Formula & Space group & Theory & Result \\
\hline
LaCu2In & Fm-3m & r²SCAN & net magnetization 0.00 Bohr magnetons per atom \\
HfRe$_2$ intermetallic & No. 194 & r²SCAN & mass per unit volume 17.83 g/cm^3; energy above the convex hull of competing phases -127 meV/atom; cohesive energy (E$_{coh}$) 7.59 eV atom⁻¹; density of states at the Fermi energy 0.67 per eV per atom \\
rubidium hexafluoroplatinate(IV) & No. 164 & r²SCAN & formation energy -2.39 eV atom⁻¹ \\
Sc$_2$BeBC$_2$ & No. 44 & r²SCAN & mass per unit volume 3.89 g/cm^3; energy above the convex hull of competing phases 14 meV/atom; cohesive energy (E$_{coh}$) 6.18 eV atom⁻¹; density of states at the Fermi energy 0.25 per eV per atom \\